Simulation summary

Formula & Symmetry & Method & Result \\
\hline
tetragonal Fe3Al4Si & P4/mmm & GGA-PBEsol & V/N 11.9 Å3/atom \\
monoclinic CsSi8H & P21/m & r²SCAN & magnetic moment 0.00 Bohr magnetons per atom \\
tetragonal Ag2CuSbTe4 (110) & I-42m & r2SCAN+rVV10 & γ_surf 0.36 J/m2 \\
monoclinic Zn5Sn3VN9 & P21 & HSE & computed energy band gap 2.19 eV \\